MoO2Cl2 adsorbed on Si-terminated tetragonal MoSi2(112) precovered with 4.0 N(CH3)2 per nm², 1.24 nm² cell / rev-vdW-DF2 (remark: the surface itself rearranges; it may split as it lands) / max. Mo-O bond length (adsorbate): 2.19 Å